Simulation summary

According to HISS + transition-state theory with a kT/h prefactor, a dangling bond on a Si atom back-bonded to three Si, near the interface between SiO2 and Si-strained Si0.75Ge0.25(001) (0.8 Å into the Si0.75Ge0.25 from interface 2, total charge 0, reaction: Si-H → H in one of that atom's back bonds) (remark: one path at one site in one model; the same calculation in HSE06 missed its lab check) has a log10 of the zero-point-corrected forward rate per second (at 125 °C) of -10.2, a log10 of the zero-point-corrected forward rate per second (at 400 °C) of -0.5, a log10 of the zero-point-corrected reverse rate per second (at 125 °C) of 8.7 and a log10 of the zero-point-corrected reverse rate per second (at 400 °C) of 10.6. At the HSE06 (relaxed in HSE06) + transition-state theory with r²SCAN prefactors level, V_O in amorphous In-Ga-O (In:Ga = 2:1 at. ratio) (averaged over samples) (remark: a learned potential made the glass; not checked against measurements) shows a log10 of the defect's diffusivity in cm²/s (charge +2, at 100 °C) of -18.7, a log10 of the defect's diffusivity in cm²/s (charge +2, at 200 °C) of -15.0, a log10 of the defect's diffusivity in cm²/s (charge +2, at 300 °C) of -12.5 and a log10 of the defect's diffusivity in cm²/s (charge +2, at 400 °C) of -10.8.